| Formula | Space group | System | Method | Remark | Result |
|---|---|---|---|---|---|
| zinc-blende ZnSe | F4̄3m, #216 | Ge replacing Se (Ge_Se) | r2SCAN with HSE06 band edges | may be too deep | zero-phonon line for electron capture in charge state +1 1.78 eV; reorganization energy for electron capture by the q = +1 defect 0.69 eV; mean phonon energy ħω for electron capture at q = +1 13 meV; lower limit of the Huang-Rhys parameter for electron capture at q = +1 51.5; classical barrier height Eb for radiationless electron capture at defect charge +1 0.43 eV; emission FWHM at 300 K for electron capture in charge state +1 0.45 eV |
| rutile SnO2 | P42/mnm | Pd on Sn's site | HSE06 hybrid DFT | - | zero-phonon line for electron capture in charge state +1 2.65 eV; reorganization energy for electron capture by the q = +1 defect 0.77 eV; mean phonon energy ħω for electron capture at q = +1 77 meV; lower limit of the Huang-Rhys parameter for electron capture at q = +1 9.9; classical barrier height Eb for radiationless electron capture at defect charge +1 1.16 eV; luminescence peak if a centre of charge +1 captures an electron radiatively 1.89 eV |
| h-BN | - | C replacing N (C_N) | HSE06 hybrid DFT | not checked against measurements | zero-phonon line for electron capture in charge state 0 3.03 eV; reorganization energy for electron capture by the q = 0 defect 0.42 eV; mean phonon energy ħω for electron capture at q = 0 164 meV; lower limit of the Huang-Rhys parameter for electron capture at q = 0 2.6; classical barrier height Eb for radiationless electron capture at defect charge 0 4.01 eV; luminescence peak if a centre of charge 0 captures an electron radiatively 2.61 eV |
| zinc-blende AlAs | F-43m | P on Al's site | HSE06 hybrid DFT | - | no-phonon line energy for hole trapping by the defect in charge state 0 1.24 eV; relaxation energy for hole capture in charge state 0 0.23 eV; mean phonon energy ħω for hole capture at q = 0 36 meV; lower bound on the HR factor for hole capture at charge 0 6.2; classical barrier height Eb for nonradiative h⁺ capture at q = 0 1.13 eV; peak photon energy emitted if hole capture by the 0 charge state is radiative 1.01 eV |
| alpha-Si₃N₄ | - | Be replacing Si (Be_Si), substitutional on Wyckoff letter c (multiplicity 6), nitrogen coordination number 4, mean neighbour distance 1.73 Å | DD-RSH-CAM | - | zero-phonon line for electron capture in charge state -1 4.88 eV; reorganization energy for electron capture by the q = -1 defect 1.02 eV; mean phonon energy ħω for electron capture at q = -1 95 meV; lower limit of the Huang-Rhys parameter for electron capture at q = -1 10.8; classical barrier height Eb for radiationless electron capture at defect charge -1 3.67 eV; luminescence peak if a centre of charge -1 captures an electron radiatively 3.87 eV |
| ZrO2 | P42/nmc | interstitial Si | r2SCAN with HSE06 band edges | a lower state may be missing; the guest may have taken a host atom's site | no-phonon line energy for hole trapping by the defect in charge state 0 4.37 eV; relaxation energy for hole capture in charge state 0 0.61 eV; mean phonon energy ħω for hole capture at q = 0 64 meV; lower bound on the HR factor for hole capture at charge 0 9.6; classical barrier height Eb for nonradiative h⁺ capture at q = 0 5.78 eV; FWHM at 300 K of the luminescence from hole capture by a centre of charge 0 0.51 eV |
| monoclinic HfO₂ | - | Ta at an interstitial site (Taᵢ) | DD-RSH-CAM | a lower state may be missing; this method missed its lab check on levels | no-phonon line energy for hole trapping by the defect in charge state +3 3.75 eV; relaxation energy for hole capture in charge state +3 1.14 eV; mean phonon energy ħω for hole capture at q = +3 63 meV; lower bound on the HR factor for hole capture at charge +3 18.1; classical barrier height Eb for nonradiative h⁺ capture at q = +3 1.50 eV; peak photon energy emitted if hole capture by the +3 charge state is radiative 2.61 eV |
| Al₇ScN₈ | Cm, #8 | Zr replacing Sc (Zr_Sc), atomically ordered alloy | HSE06 hybrid DFT | this method missed its lab check on levels | no-phonon line energy for hole trapping by the defect in charge state 0 4.80 eV; relaxation energy for hole capture in charge state 0 0.81 eV; mean phonon energy ħω for hole capture at q = 0 79 meV; lower bound on the HR factor for hole capture at charge 0 10.2; classical barrier height Eb for nonradiative h⁺ capture at q = 0 4.94 eV; peak photon energy emitted if hole capture by the 0 charge state is radiative 4.00 eV |
| 2H-AlN | - | Er replacing Al (Er_Al) | DD-RSH-CAM | - | zero-phonon line for electron capture in charge state +1 5.66 eV; reorganization energy for electron capture by the q = +1 defect 0.81 eV; mean phonon energy ħω for electron capture at q = +1 73 meV; lower limit of the Huang-Rhys parameter for electron capture at q = +1 11.1; classical barrier height Eb for radiationless electron capture at defect charge +1 7.23 eV; luminescence peak if a centre of charge +1 captures an electron radiatively 4.85 eV |
| alpha-AlF₃ | R3̄c, #167 | H at an interstitial site (Hᵢ) | r2SCAN with HSE06 band edges | - | no-phonon line energy for hole trapping by the defect in charge state 0 6.64 eV; relaxation energy for hole capture in charge state 0 4.80 eV; FWHM at 300 K of the luminescence from hole capture by a centre of charge 0 1.23 eV |
| wurtzite CdSe | P6₃mc, #186 | Fe replacing Cd (Fe_Cd) | r2SCAN+rVV10 with HSE06 band edges | this method missed its lab check on levels | no-phonon line energy for hole trapping by the defect in charge state 0 0.83 eV; relaxation energy for hole capture in charge state 0 0.20 eV; mean phonon energy ħω for hole capture at q = 0 23 meV; lower bound on the HR factor for hole capture at charge 0 8.8; classical barrier height Eb for nonradiative h⁺ capture at q = 0 0.48 eV; FWHM at 300 K of the luminescence from hole capture by a centre of charge 0 0.25 eV |
| 2H-MoS₂ | P6₃/mmc, #194 | Cr replacing Mo (Cr_Mo) | DD-RSH-CAM | this method missed its lab check on levels | no-phonon line energy for hole trapping by the defect in charge state -1 0.77 eV; relaxation energy for hole capture in charge state -1 0.12 eV; mean phonon energy ħω for hole capture at q = -1 27 meV; lower bound on the HR factor for hole capture at charge -1 4.4; classical barrier height Eb for nonradiative h⁺ capture at q = -1 0.91 eV; peak photon energy emitted if hole capture by the -1 charge state is radiative 0.65 eV |